Simulation summary

[LAK on r2SCAN geometries] amorphous InGaZnO4 of low density (5.53 g/cm³), O atom (bonded to 2 Ga and 1 Zn; 2.91 Å from the defect) at an O vacancy (charge 0; the missing O was bonded to 1 In, 1 Ga and 1 Zn; nearest metals Ga at 1.5 Å, Zn at 1.7 Å, In at 2.1 Å, Ga at 2.8 Å and Ga at 3.3 Å) (remark: such values missed their lab check; a learned potential made the glass): ¹⁷O NMR quadrupolar coupling parameter C_Q = 5.47 MHz